| crystal | symmetry | method | mean spins with what they induce (Mn) [μB] |
|---|---|---|---|
| Cs3MnS3 | Cmce | r²SCAN | 3.83 |